Simulation summary

Formula & Symmetry & Functional & Remark & Result \\
\hline
Ca$_3$MoO$_6$ & R3 & r2SCAN+U & - & formation energy -2.89 eV/atom \\
K$_3$Ge$_{13}$Si$_4$ & Fd$\bar{3}$m & r2SCAN meta-GGA & - & theoretical band gap 0.00 eV \\
(10$\bar{1}$4)-oriented RbTbS$_2$ surface & R$\bar{3}$m & r2SCAN meta-GGA & 4f levels left out & ionization energy 4.74 eV \\
(131)-oriented La$_6$AgSb$_5$ surface & C2/m & r2SCAN meta-GGA & - & surface energy 0.56 J/m2 \\